DFT results

With PBEsol, we obtain for TiCrN2 (P4/nmm) (4 + 4 superlattice) (remark: not the ground state) a formation energy of -1.20 eV per atom.

With PBEsol, we obtain for Cs2IBr (#51) (periodic 4/4 multilayer) a mean electron effective mass of 0.31 electron masses.